With HSE06 on r2SCAN geometries, we obtain for an O atom (bonded to 2 In and 1 Zn; 3.22 Å from the defect) at an O vacancy holding one H (charge -1; as H on metal; the missing O was bonded to 3 In and 1 Zn; nearest metals In at 2.2 Å, In at 2.2 Å, Zn at 2.3 Å, In at 2.3 Å and In at 3.1 Å) in indium zinc oxide (amorphous, 1 In per 2 Zn) (remark: such values missed their lab check; a learned potential made the glass; it may ionize in a larger cell; metals trap two of the electrons, and in HSE06 such forms are almost never as stable as charge +1) a quadrupole coupling C_Q of ¹⁷O of 4.23 MHz.
With LAK on r2SCAN geometries, we obtain for an O atom (bonded to 2 In and 2 Ga; 3.80 Å from the defect) at interstitial H (charge -1; as H on metal; nearest metals In at 1.7 Å, In at 2.1 Å, In at 2.9 Å, Ga at 3.0 Å and In at 3.6 Å) in amorphous In-Ga oxide (In:Ga = 3:1) (remark: such values missed their lab check; a learned potential made the glass; usually not the lowest form at this charge; includes a lasting rearrangement of the glass) a quadrupole coupling C_Q of ¹⁷O of 2.94 MHz.
Calculations on an O atom (bonded to 1 Ga and 2 Zn; to 1 In, 1 Ga and 2 Zn without the defect; 2.88 Å from the defect) at an O vacancy with one H 4.3 Å away (charge -1; as H on metal; the missing O was bonded to 2 In and 2 Zn; the metals nearest to the vacant site are In at 1.7 Å, Zn at 1.9 Å, Zn at 2.0 Å, Zn at 2.6 Å and Zn at 3.3 Å) in amorphous 1:1:2 indium-gallium-zinc oxide with LAK on r2SCAN geometries (remark: such values missed their lab check; a learned potential made the glass; it may ionize in a larger cell; metals trap two of the electrons, and in HSE06 such forms are almost never as stable as charge +1; includes a lasting rearrangement of the glass) yield a quadrupole coupling C_Q of ¹⁷O of -3.67 MHz.
With r²SCAN, we obtain for an O atom (bonded to 1 Ga and 2 Zn; 2.08 Å from the defect) at an O vacancy (charge 0; the missing O was bonded to 3 Ga; nearest metals Ga at 2.2 Å, Ga at 2.3 Å, Ga at 2.3 Å, Zn at 2.8 Å and Ga at 3.1 Å) in amorphous 1:4:1 indium-gallium-zinc oxide (remark: such values missed their lab check; a learned potential made the glass; includes a lasting rearrangement of the glass) a quadrupole coupling C_Q of ¹⁷O of 5.39 MHz and a field-gradient asymmetry η of 0.57.
With LAK on r2SCAN geometries, we obtain for an O atom (bonded to 3 In; to 3 In and 1 Ga without the defect; 2.88 Å from the defect) at an O vacancy holding two H (charge +2; as one H on metal and a hydroxyl; the missing O was bonded to 4 In; nearest metals In at 2.1 Å, In at 2.5 Å, In at 2.6 Å, In at 3.1 Å and In at 3.7 Å) in amorphous In-Ga-Zn oxide (In:Ga:Zn = 3:1:1) (remark: such values missed their lab check; a learned potential made the glass) a quadrupole coupling C_Q of ¹⁷O of 4.51 MHz.
With HSE06 on r2SCAN geometries, we obtain for an O atom (bonded to 4 Zn; 3.36 Å from the defect) at an O vacancy (charge +2; the missing O was bonded to 2 In and 2 Zn; nearest metals Zn at 2.4 Å, In at 2.5 Å, Zn at 2.7 Å, In at 2.8 Å and Zn at 2.9 Å) in indium zinc oxide (amorphous, 1 In per 1 Zn) (remark: such values missed their lab check; a learned potential made the glass) a quadrupole coupling C_Q of ¹⁷O of 2.68 MHz.
With LAK on r2SCAN geometries, we obtain for an O atom (bonded to 2 In, 1 Ga and 1 Zn at 1.94 to 2.38 Å) in amorphous 1:2:1 indium-gallium-zinc oxide (melt-quench model no. 7, without defects) (remark: such values missed their lab check; a learned potential made the glass) a quadrupole coupling C_Q of ¹⁷O of -1.72 MHz.
With r²SCAN, we obtain for an O atom (bonded to 3 Ga; 2.27 Å from the defect) at an O vacancy with one H 2.9 Å away (charge -1; as H on metal; the missing O was bonded to 4 Ga; the metals nearest to the vacant site are Ga at 1.4 Å, Ga at 1.5 Å, Ga at 2.4 Å, Ga at 3.5 Å and Ga at 3.8 Å) in amorphous In-Ga oxide (In:Ga = 1:5) (remark: such values missed their lab check; a learned potential made the glass; metals trap two of the electrons, and in HSE06 such forms are almost never as stable as charge +1) a quadrupole coupling C_Q of ¹⁷O of 5.40 MHz and a field-gradient asymmetry η of 0.61.
Calculations on an O atom (bonded to 4 In at 2.10 to 2.37 Å) in a-In₂O₃ (melt-quench model no. 5, without defects) with r2SCAN with semicore states (remark: such values missed their lab check; a learned potential made the glass) yield a quadrupole coupling C_Q of ¹⁷O of 1.82 MHz.
With HSE06 on r2SCAN geometries, we obtain for an O atom (bonded to 2 Ga and 1 Zn; 3.48 Å from the defect) at interstitial H (charge -1; as a hydroxyl; nearest metals Zn at 2.3 Å, Zn at 2.4 Å, Ga at 2.6 Å, Zn at 2.6 Å and In at 3.0 Å) in amorphous 1:3:6 indium-gallium-zinc oxide (remark: such values missed their lab check; a learned potential made the glass; metals trap two of the electrons, and in HSE06 such forms are almost never as stable as charge +1; includes a lasting rearrangement of the glass; the sign means little, as η is near 1) a quadrupole coupling C_Q of ¹⁷O of 4.24 MHz.
With r²SCAN, we obtain for an O atom (neighbours Zn at 1.89 Å (which has 4 O), Zn at 1.94 Å (3 O), In at 2.05 Å (4 O), Zn at 2.33 Å (5 O); 3.89 Å from the defect) at an O vacancy with one H 2.7 Å away (charge -1; as H on metal; the missing O was bonded to 1 In and 3 Zn; the metals nearest to the vacant site are In at 1.4 Å, Zn at 2.2 Å, Zn at 2.4 Å, Zn at 3.0 Å and In at 3.2 Å) in a-InGaZnO₄ (remark: such values missed their lab check; a learned potential made the glass; metals trap two of the electrons, and in HSE06 such forms are almost never as stable as charge +1; includes a lasting rearrangement of the glass) a quadrupole coupling C_Q of ¹⁷O of 4.05 MHz and a field-gradient asymmetry η of 0.82.
Calculations on an O atom (bonded to 2 In and 2 Ga; 3.61 Å from the defect) at interstitial H (charge +1; as a hydroxyl; nearest metals Ga at 2.5 Å, In at 2.6 Å, Ga at 2.6 Å, In at 2.7 Å and In at 2.9 Å) in indium gallium oxide (amorphous, 1 In per 2 Ga) with r²SCAN (remark: such values missed their lab check; a learned potential made the glass) yield a quadrupole coupling C_Q of ¹⁷O of 3.72 MHz and a field-gradient asymmetry η of 0.42.
Calculations on an O atom (bonded to 2 In and 2 Zn; 3.25 Å from the defect) at interstitial H (charge -1; as H on metal; nearest metals Zn at 1.7 Å, In at 1.9 Å, Zn at 2.7 Å, Zn at 2.8 Å and Zn at 3.0 Å) in indium zinc oxide (amorphous, 1 In per 5 Zn) with LAK on r2SCAN geometries (remark: such values missed their lab check; a learned potential made the glass; usually not the lowest form at this charge; includes a lasting rearrangement of the glass) yield a quadrupole coupling C_Q of ¹⁷O of 2.66 MHz.
Calculations on an O atom (bonded to 1 In, 2 Ga and 1 Zn; to 1 In, 1 Ga and 1 Zn without the defect; 3.33 Å from the defect) at interstitial H (charge +1; as a hydroxyl; nearest metals Ga at 2.6 Å, In at 2.7 Å, In at 2.7 Å, Zn at 3.2 Å and Ga at 3.2 Å) in amorphous 2:3:1 indium-gallium-zinc oxide with LAK on r2SCAN geometries (remark: such values missed their lab check; a learned potential made the glass; includes a lasting rearrangement of the glass) yield a quadrupole coupling C_Q of ¹⁷O of 3.10 MHz.
With HSE06 on r2SCAN geometries, we obtain for an O atom (bonded to 2 In and 2 Zn; 3.69 Å from the defect) at interstitial H (charge +1; as a hydroxyl; nearest metals Zn at 2.4 Å, Ga at 2.4 Å, Zn at 2.6 Å, In at 2.7 Å and Ga at 3.3 Å) in amorphous 1:1:4 indium-gallium-zinc oxide (remark: such values missed their lab check; a learned potential made the glass; includes a lasting rearrangement of the glass) a quadrupole coupling C_Q of ¹⁷O of -2.05 MHz.
With LAK on r2SCAN geometries, we obtain for an O atom (bonded to 1 In and 3 Zn at 1.88 to 2.18 Å) in amorphous 5:1:6 indium-gallium-zinc oxide (melt-quench model no. 5, without defects) (remark: such values missed their lab check; a learned potential made the glass) a quadrupole coupling C_Q of ¹⁷O of 1.56 MHz.